Ca2HfZrO6 (P21/c) was studied in HSE06, where its ε_∞ equals 3.93, its lowest optical phonon frequency at Γ equals 88 cm⁻¹ and its ω_max(Γ) with LO–TO splitting equals 790 cm⁻¹.

copper(II) selenate (P-1, #2) was studied in HSE06, on the structure from r²SCAN+U+rVV10, where its ε_∞ equals 3.46.